Task: estimate the LDA result for a (0 1 0) slab of ordered In₀.₄Ga₀.₆As₀.₂Sb₀.₈ in Imm2 (film thickness 8.8 Å).
Answer: electron affinity (EA) 4.30 eV